{"compound": "Cs5AsP4S12", "space_group": "P42/m", "method": "r2SCAN+rVV10", "average atomic basin volume of cesium from Bader analysis [Å3]": 37.4, "average atomic basin volume of arsenic from Bader analysis [Å3]": 15.7, "average atomic basin volume of phosphorus from Bader analysis [Å3]": 10.7, "average atomic basin volume of sulfur from Bader analysis [Å3]": 32.6}
{"compound": "rhombohedral V3Mn4Si", "space_group": "R-3m, No. 166", "method": "r²SCAN", "shortest V–Mn distance [Å]": 2.53, "shortest Mn–Si distance [Å]": 2.58}
{"compound": "NbAuGa2", "space_group": "P4/mmm", "method": "r²SCAN", "11 component of the elastic stiffness tensor in Voigt notation [GPa]": 220, "12 component of the elastic stiffness tensor in Voigt notation [GPa]": 137, "13 component of the elastic stiffness tensor in Voigt notation [GPa]": 109, "33 component of the elastic stiffness tensor in Voigt notation [GPa]": 222, "44 component of the elastic stiffness tensor in Voigt notation [GPa]": 46.4, "66 component of the elastic stiffness tensor in Voigt notation [GPa]": 95.2}
{"compound": "HfCuAl5", "space_group": "P4/mmm", "method": "r²SCAN", "formation energy per atom [eV/atom]": -0.25}
{"compound": "triclinic C13H11Br2NO", "space_group": "P-1, No. 2", "method": "r2SCAN+rVV10", "VB1–VB2 splitting [eV]": 0.06}
{"compound": "hexagonal Hf4AlC2Te", "space_group": "P-6m2, No. 187", "method": "r²SCAN", "density of states at the Fermi level with spin-orbit coupling [per eV per atom]": 0.16}
{"compound": "orthorhombic V4GaAl", "space_group": "Cmmm, No. 65", "method": "r²SCAN", "V 3d orbital occupancy per atom": 4.0, "barycentre of the filled part of the V 3d band referenced to the Fermi energy [eV]": -1.44, "Ga 4s orbital occupancy per atom": 1.2, "barycentre of the filled part of the Ga 4s band referenced to the Fermi energy [eV]": -6.99, "Ga 4p orbital occupancy per atom": 2.6, "barycentre of the filled part of the Ga 4p band referenced to the Fermi energy [eV]": -2.97}
{"compound": "hexagonal Ti3S4", "space_group": "P63/m, No. 176", "method": "r²SCAN", "EFG V_zz (Ti) [×10²¹ V/m²]": 2.56, "(V_xx − V_yy)/V_zz at the Ti site": 0.81, "magnitude of the Ti quadrupole coupling constant [MHz]": 15.3, "highest ν_NQR(Ti) [MHz]": 3.05}